Calculated properties

crystal & symmetry & functional & remark & E_mix (ref. Ni6GaSi and Ni6AlSi, both P4/mmm) [meV/atom] \\
\hline
Ni12AlGaSi2 & I4/mmm & PW91 & doubtful: it includes the strain energy of another functional's geometry & 1.057 \\